{"compound": "ordered Sc2Se1.5Te1.5", "space_group": "P1", "method": "HSE06", "computed largest Eg near the Fermi energy [eV]": 1.497, "computed HOMO-LUMO gap [eV]": 1.497}
{"compound": "ordered Sn0.5Ge0.5(10-10) slab", "space_group": "P-3m1", "system": "hydrogen-terminated film, 3.7 Å thick", "method": "revPBE+D3(BJ)", "ionization potential [eV]": 4.4}
{"compound": "Ga3Al2As2Sb3", "space_group": "Cm", "system": "neutral Ga-on-Al antisite defect, 30-atom host supercell, chemical potentials taken from the elemental phases", "method": "PBEsol", "E_form [eV]": 0.0}
{"compound": "rhombohedral bismuth(10-11) slab", "space_group": "R-3m", "system": "7.6-Å-thick slab", "method": "WC", "remark": "doubtful", "vacuum work function [eV]": 4.3, "experiment": "Bi (R-3m): work function 4.32 eV (photoelectric)"}
{"compound": "HfTiSe4", "system": "sheet", "method": "PBE", "remark": "doubtful", "average DOS within approximately ±0.4 eV of the Fermi level [states/eV per atom]": 0.190}
{"compound": "MnCoSb4", "space_group": "P2/m", "method": "PBE", "computed bandgap energy [eV]": 0.0}
{"compound": "β-Si3N4", "space_group": "P63/m", "system": "S substituting for N (site 2 of 2), 1 in 16", "method": "PBEsol", "a [angstrom]": 7.754, "lattice parameter c [angstrom]": 2.946, "avg. dopant–NN distance (3 neighbors) [angstrom]": 2.152, "change in average atomic volume [%]": 4.569}
{"compound": "InGaAl4N6", "space_group": "Cm", "method": "PBEsol", "a [angstrom]": 11.74, "unit-cell edge length b [angstrom]": 3.183, "lattice parameter c [angstrom]": 7.567}